First-principles data

## Si in Fd-3m, Si vacancy at the Frank partial of vacancy type, Burgers vector 1/3⟨111⟩, line along ⟨110⟩, fault plane (111), core structure: 5/7 ring, with every atom fourfold, one defect per 15.4 Å of line
r2SCAN results
separation between the most favourable binding site and the centre of the dislocation core in charge state 0: 1.4 Å

## reaction AlCl3* → AlCl2* + Cl* on Al-terminated θ-CuAl2(001) precovered with 2.2 dmap per nm², 1.83 nm² cell, dmap: 1-dimethylamino-2-propoxide
r2SCAN+rVV10//rev-vdW-DF2 results
remark: the same calculation in rev-vdW-DF2 missed its lab check on clean surfaces' barriers; the surface itself rearranges; the layer rearranges into a higher form than its reference, and a lower one may exist
ETS − EIS, with the adsorbed reactant as initial state: 0.58 eV

## In-Ga-O in the amorphous phase (In:Ga at. ratio 1:5), O atom (bonded to 2 In and 2 Ga; 2.61 Å from the defect) at an O vacancy holding one H (charge -1; as H on metal; the missing O was bonded to 4 Ga; nearest metals Ga at 1.4 Å, Ga at 1.8 Å, Ga at 2.3 Å, Ga at 2.5 Å and Ga at 3.3 Å)
HSE06 on r2SCAN geometries results
remark: such values missed their lab check; a learned potential made the glass; it may ionize in a larger cell; metals trap two of the electrons, and in HSE06 such forms are almost never as stable as charge +1
C_Q(¹⁷O): 2.90 MHz

## a-SiO2 surface at a coverage of 4.1 OH/nm², band of the antisymmetric Si-C stretch of CH3 bonded to Si (mixed with the skeletal bend at Si bonded to two C and two O; rock of CH3 bonded to Si; one mode per cell) at the reacting site after the step O-H* + SiMe3(OMe) → O-SiMe2(OMe)* + CH4, 1.5 nm² per periodic cell
PBEsol results
remark: not checked against measurements; one small patch, and a learned potential made the glass; the product may have lower forms; rough, from few k-points
IR band intensity per simulation cell (sum over both field directions parallel to the surface): 170 km/mol

## XeF2 on the bare GaN(10-10) surface, molecular adsorbate, areal density 1.01 nm⁻²
HSE06-D3//r2SCAN+rVV10 results
remark: not checked against measurements; at best metastable, as a reacted form is lower in r2SCAN+rVV10
adsorption energy (negative if bound): -0.89 eV

## IrF6* dissociation to IrF5* + F* on Si/Ir(211) with 3.7 Si atoms/nm², slab cell with a surface area of 1.09 nm²
r2SCAN+rVV10//rev-vdW-DF2 results
remark: the same calculation in rev-vdW-DF2 missed its lab check on clean surfaces' barriers; the clean surface was searched harder than the layer; the clean surface's value is doubtful; further bonds break past the saddle; it binds differently on the clean surface
change in transition-state energy from the clean surface, with both energies relative to the gas: -1.24 eV

## 3C-GaP, substitutional Pt on the Ga site (Pt_Ga), net magnetization 0 μB (q = -1), 1 μB (q = -2)
DD-r2SCAN results
remark: the spin is unsure; a lower electronic state was found; other motions may carry the capture; the carrier changes its orbital on the way; such barriers missed their lab check, and real ones can be far lower
hole capture barrier from Marcus theory (initial charge state -2): 1.53 eV

## CoSi in P213, no. 198, bound Br–vacancy pair, with the vacancy on the Co site,
RPBE on rescaled r2SCAN geometries results
remark: not checked against measurements; the small cell strains the interstitial, raising its energy
log₁₀(N_vac/N_host) for a trapped Br fraction of 0.5 at T = 100 °C: -52.4
log₁₀(N_vac/N_host) for a trapped Br fraction of 0.5 at T = 400 °C: -29.2
log₁₀(N_vac/N_host) for a trapped Br fraction of 0.5 at T = 800 °C: -18.5